Formula; Space group; Case; Theory; Remark; Cell volume per atom [Å3/atom]
L12 Pd3Fe; -; under uniaxial strain of -2.4% in the [110] direction; HISS; doubtful: the cells may be in different spin or electronic states, so their differences needn't come from the stated change; 15
triclinic GaHgCl4; #2; -; PET-MAD-S 1.6+D3(BJ) (machine-learned potential); -; 27